Calculated properties

At the hybrid DFT (HSE06) level, the (0 0 1) face of Li$_{3}$Ba$_{2}$TaN$_{4}$ (space group C2/c, No. 15) (film thickness 14.4 Å) shows an ionization energy of 3.42 eV.
According to DFT (PBEsol), As at the Te position in AgInSeTe (space group R3m, No. 160) (site fraction 1/7) has a density of states within about 0.4 eV of the Fermi level of 0.279 states/eV per atom.
At the DFT (r2SCAN) level, Pt$_{5}$Sn (space group Cmmm, No. 65) shows a density of states within about 0.4 eV of the Fermi level of 0.753 states/eV per atom.
At the DFT (r2SCAN) level, Ti$_{4}$NbAl$_{5}$ (space group Cm, No. 8) shows a lattice constant a of 17.52 Å, a lattice constant b of 2.896 Å and a lattice constant c of 6.678 Å.
According to MS-B86bl, the (10-10) surface of CaMgPt2Al2 (space group P-3m1) (11.4 Å film) has a work function of 4.25 eV.
According to HSE12s, the (1 1 0) face of RhAg$_{8}$ (space group I4/mmm, No. 139) (film thickness 12.0 Å) (remark: doubtful: it includes the strain energy of another functional's geometry) has a surface energy of 0.78 J/m².
According to r2SCAN+SOC, a neutral C monovacancy (site 1 of 3) in HfTi$_{4}$C$_{5}$ (space group R$\bar{3}$m, No. 166) (supercell size: 40 atoms) has a density of states within about 0.4 eV of the Fermi level of 0.176 states/eV per atom.
At the DFT (r2SCAN) level, I3K2Rb(11-20) (space group P-3m1) (film thickness 12.6 Å) shows a surface energy of 0.20 J/m².
At the DFT (PBEsol) level, the (110) surface of V2FeGa (space group Ama2) (7.5 Å film) shows a work function of 4.42 eV.
According to SevenNet-l3i5 (machine-learned potential), the (1 0 0) face of La$_{3}$Co (space group Pnma, No. 62) (film thickness 3.5 Å) has a surface energy of 0.61 J/m².
At the HSE12s level, the (10$\bar{1}$0) face of NiAs-type NbS (space group P6$_{3}$/mmc, No. 194) (film thickness 14.1 Å) (remark: doubtful: it includes the strain energy of another functional's geometry) shows a surface energy of 0.91 J/m².
According to DFT (r2SCAN), V substituting for Nb (site 1 of 2) in Nb4B2SnAs (space group P-6m2) (1 in 16) has a lattice constant a of 3.335 Å, a lattice constant c of 12.90 Å, a mean distance from the doped site to its 3 nearest neighbours of 2.213 Å and a change in volume per atom of -0.992 %.
According to DFT (PBEsol), the (110) surface of Mg2Sc3Cu (space group P4/mmm) (6.9 Å film) has a work function of 3.43 eV.
At the AM05 level, the (1 0 0) face of Nb$_{3}$Al$_{2}$ (space group P4/mbm, No. 127) (film thickness 17.4 Å) shows a density of states within about 0.2 eV of the Fermi level of 0.634 states/eV per atom.
At the CHGNet 0.3.0 (machine-learned potential) level, Ca$_{3}$Nb$_{2}$O$_{8}$ (space group C2/m, No. 12) shows a volume of 15.3 Å³ per atom.
At the hybrid DFT (HSE06) level, the (0 1 0) face of Ag$_{3}$Cu$_{4}$ (space group Cm, No. 8) (film thickness 6.9 Å) shows a density of states within about 0.2 eV of the Fermi level of 0.225 states/eV per atom.